Calculated properties

We ran HSE06 on r2SCAN+rVV10 geometries on a free-standing (011)-oriented film of polar orthorhombic HfO<sub>2</sub> (Pmn21, 2 cation layers thick) (indices referred to a 3.4 × 5.1 × 3.8 Å cell, clean surfaces, faces labeled by the as-cut polarization) (remark: not checked against measurements; the film left that phase as it relaxed, and what it became depends on the search) and found that its surface excess energy per unit area relative to the parent crystal, averaged over both sides is 0.947 J/m², its energy above the bulk monoclinic (P21/c) polymorph is 777.4 meV per cation and its vacuum level difference between the polar faces (positive minus negative) is 0.00 eV.
We ran HSE06 on r2SCAN+rVV10 geometries on a free-standing (101) film of 8 cation layers cut from polar orthorhombic (Pca21) Hf0.5Zr0.5O2 (polar axis c, Hf and Zr in alternate planes, at +1.5% biaxial strain, bare) (remark: not checked against measurements; includes the effect of the field from its faces' net charge; it may have no barrier to the lower form; only metastable) and found that its surface excess energy per unit area, averaged over both sides and referenced to the equally strained crystal is 1.694 J/m² and its E − E<sub>bulk</sub>(monoclinic P21/c, unstrained) is 584.7 meV per cation.
We ran one-shot HSE06 on r2SCAN+rVV10 orbitals and geometries on a freestanding (001)-oriented tetragonal ZrO<sub>2</sub> (P42/nmc) thin film with a thickness of 4 cation layers (hkl for a 3.6 × 3.6 × 5.2 Å cell, adsorbate-free, in-plane cell optimized, areas quoted as cleaved) (remark: not checked against measurements; the film left that phase as it relaxed, and what it became depends on the search) and found that its surface excess energy per unit area relative to the parent crystal, averaged over both sides is 0.783 J/m² and its energy above the bulk monoclinic (P21/c) polymorph is 412.4 meV per cation.